Task: estimate the RPBE//rev-vdW-DF2 result for the reaction Ti(N(CH3)2)2Cl2* → Ti(N(CH3)2)Cl2* + N(CH3)2* on Si-terminated C54-TiSi2(111) precovered with 17.6 Si per nm² (1.36 nm² cell) (remark: the surface itself rearranges; the layer rearranges into a lower form than its reference; the layer has a lower arrangement that the search missed; the saddle has no imaginary mode on a rigid slab; counts from the reactant's rearranged layer; the search may have missed a lower arrangement of the layer; DFT didn't follow the whole path; the reactant is unbound in this method, so this means little).
Answer: activation energy (E_a) relative to the adsorbed reactant state 0.35 eV

Task: estimate the optB88-vdW//rev-vdW-DF2 result for the reaction Si2H6* → 2 SiH3* on Ni/Si-terminated NiSi(111) precovered with 2.6 Si per nm² (1.16 nm² cell) (remark: the same calculation in rev-vdW-DF2 missed its lab check on clean surfaces' barriers).
Answer: activation energy (E_a) relative to the adsorbed reactant state 0.86 eV, activation barrier for the back reaction starting from separately adsorbed products 1.80 eV and energy of the activated complex relative to the reactant in the gas phase 0.38 eV

Q: What does rev-vdW-DF2 give for the dissociation of adsorbed N₂H₄ into adsorbed NH₂NH and H on Ru(101̄1) (remark: this method missed its lab check)?
A: The activation energy (E_a) relative to the adsorbed reactant state is 0.73 eV and the energy of the activated complex relative to the reactant in the gas phase is -1.10 eV.

Q: What does RPBE//rev-vdW-DF2 give for the reaction Mo(CH2CCH2)Cp(CO)2* → MoCp(CO)2* + CH2CCH2* on Mo(111)?
A: The activation energy (E_a) relative to the adsorbed reactant state is 0.62 eV.

Task: estimate the r2SCAN+rVV10//rev-vdW-DF2 result for the decomposition of the NiI adsorbate to Ni and I adatoms on silicon-terminated NiSi2(111) (remark: the same calculation in rev-vdW-DF2 missed its lab check).
Answer: activation energy (E_a) relative to the adsorbed reactant state 0.59 eV

Task: estimate the rev-vdW-DF2 result for SiCl2CH3* → SiClCH3* + Cl* on the Si-terminated TaSi2(10-12) surface (remark: this method missed its lab check).
Answer: activation energy (E_a) relative to the adsorbed reactant state 0.16 eV

Q: What does r2SCAN+rVV10//rev-vdW-DF2 give for the reaction Rh(CH2CHCH2)3* → Rh(CH2CHCH2)2(CH2CHCH)* + H* on Rh(111) precovered with 5.7 NH per nm² (1.57 nm² cell) (remark: the same calculation in rev-vdW-DF2 missed its lab check on clean surfaces' barriers; the barrier may be too low, as DFT didn't follow the whole path; DFT didn't follow the whole path; the slab's lower magnetic state isn't used)?
A: The activation energy (E_a) relative to the adsorbed reactant state is 0.68 eV.

Q: What does RPBE//rev-vdW-DF2 give for the reaction Ru(CH3C(CH2)C(CH2)CH2)(CO)3* → Ru(CO)3* + CH3C(CH2)C(CH2)CH2* on Al-terminated RuAl(100) (remark: the top lies below the separated reactants or products)?
A: The activation energy (E_a) relative to the adsorbed reactant state is -0.02 eV.

Q: What does r2SCAN+rVV10//rev-vdW-DF2 give for the elementary step Al(C2H5)2Cl* → Al(C2H5)Cl* + C2H5* on NiAl(110) with mixed Al/Ni termination (remark: the same calculation in rev-vdW-DF2 missed its lab check)?
A: The activation energy (E_a) relative to the adsorbed reactant state is 0.24 eV and the energy of the activated complex relative to the reactant in the gas phase is -1.22 eV.

Task: estimate the rev-vdW-DF2 result for the reaction Ti(C2H4)(CH3)Cl2* → Ti(CH3)Cl2* + C2H4* on Al-terminated γ-TiAl(110) (remark: this method missed its lab check).
Answer: activation energy (E_a) relative to the adsorbed reactant state 0.62 eV

Q: What does optB88-vdW//rev-vdW-DF2 give for the reaction HCHO* → CH2* + O* on Si-terminated ZrSi2(021) (axes c < a < b) (remark: the same calculation in rev-vdW-DF2 missed its lab check)?
A: The activation energy (E_a) relative to the adsorbed reactant state is 0.63 eV and the energy of the activated complex relative to the reactant in the gas phase is -1.29 eV.

Task: estimate the rev-vdW-DF2 result for the reaction CCCC* → 2 C2* on Ir(111) (remark: this method missed its lab check).
Answer: activation energy (E_a) relative to the adsorbed reactant state 1.37 eV

Task: estimate the optB88-vdW//rev-vdW-DF2 result for SiHCH3(ads) → CH3(ads) + SiH(ads) on hexagonal MoSi2(10-11) (Si termination) (remark: the same calculation in rev-vdW-DF2 missed its lab check).
Answer: activation energy (E_a) relative to the adsorbed reactant state 1.05 eV

Q: What does optB88-vdW//rev-vdW-DF2 give for the reaction Si2Cl6* → SiCl2SiCl3* + Cl* on Si-terminated CoSi2(111) precovered with 2.0 Co(Cp) per nm² (1.49 nm² cell) (remark: the same calculation in rev-vdW-DF2 missed its lab check on clean surfaces' barriers; the barrier may be too low, as DFT didn't follow the whole path)?
A: The activation energy (E_a) relative to the adsorbed reactant state is 0.79 eV, the activation barrier for the back reaction starting from separately adsorbed products is 2.35 eV and the energy of the activated complex relative to the reactant in the gas phase is -0.10 eV.

Q: What does r2SCAN+rVV10//rev-vdW-DF2 give for the elementary step Si2H6* → 2SiH3* on the W(110) surface (remark: the same calculation in rev-vdW-DF2 missed its lab check; an adsorbate has partly split; it probably has a faster way to split)?
A: The activation energy (E_a) relative to the adsorbed reactant state is 0.76 eV.

Q: What does rev-vdW-DF2 give for the fragmentation of adsorbed CHNH2 into NH2 and CH adspecies on Si-terminated t-WSi2(112) (remark: this method missed its lab check; the surface itself rearranges)?
A: The activation energy (E_a) relative to the adsorbed reactant state is 0.63 eV.

Q: What does rev-vdW-DF2 give for the reaction cyclo[CH2CH2CHCHCH]* → CpH* + H* on Ru/Si-terminated CsCl-type RuSi(110) (remark: this method missed its lab check)?
A: The activation energy (E_a) relative to the adsorbed reactant state is 0.71 eV.

Task: estimate the rev-vdW-DF2 result for cyclo[CCCHCHCH]* -> CCHCHCHC* on Al/Sc-terminated Al3Sc(111) (remark: this method missed its lab check).
Answer: activation energy (E_a) relative to the adsorbed reactant state 1.21 eV

Task: estimate the rev-vdW-DF2 result for the decomposition of chemisorbed or physisorbed RhH(CO)2 to surface-bound Rh(CO)2 and H on Al/Rh-terminated RhAl(110) (remark: this method missed its lab check).
Answer: activation energy (E_a) relative to the adsorbed reactant state 0.18 eV

Task: estimate the rev-vdW-DF2 result for the reaction NbH2(Cp)* → NbH2* + (Cp)* on Si-terminated NbSi2(10-12) (remark: this method missed its lab check; the surface itself rearranges; the path may rise further; only an estimate, as no saddle converged; further bonds break past the saddle).
Answer: activation energy (E_a) relative to the adsorbed reactant state 3.21 eV

Task: estimate the r2SCAN+rVV10//rev-vdW-DF2 result for the surface reaction SiHOC(CH3)(CHC(CH3)(O))_ads → acac_ads + SiH_ads on Co(0001) (acac: acetylacetonate) (remark: the same calculation in rev-vdW-DF2 missed its lab check).
Answer: activation energy (E_a) relative to the adsorbed reactant state 0.93 eV

Q: What does r2SCAN+rVV10//rev-vdW-DF2 give for the elementary step TaNBr* → TaBr* + N* over the nitrogen-terminated (10-11) facet of ε-phase TaN (remark: the same calculation in rev-vdW-DF2 missed its lab check; the saddle has no imaginary mode on a rigid slab)?
A: The activation energy (E_a) relative to the adsorbed reactant state is 1.51 eV.

Q: What does r2SCAN+rVV10//rev-vdW-DF2 give for scission of CH3C(CH2)NC(CH3)NC(CH2)CH3* into CH3C(CH2)NC(CH3)NC(CH2)CH2* and H* on the (100) face of the δ phase of Ni2Si terminated by Ni (axes b < a < c) (remark: the same calculation in rev-vdW-DF2 missed its lab check)?
A: The activation energy (E_a) relative to the adsorbed reactant state is 0.81 eV.

Task: estimate the rev-vdW-DF2 result for Mo(N(CH3)2)* → Mo* + N(CH3)2* on the Si-terminated Mo5Si3(110) surface (remark: this method missed its lab check).
Answer: activation energy (E_a) relative to the adsorbed reactant state 1.36 eV